Task: estimate the DFT-r2SCAN result for GdYMn2Fe2Si4 (C222) (remark: doubtful).
Answer: net spin moment 1.19 μB/atom

Q: What does r²SCAN+D3(BJ) give for BeMg₄S₃Te₂ (R3m)?
A: The effective mass of electrons is 0.28 m₀.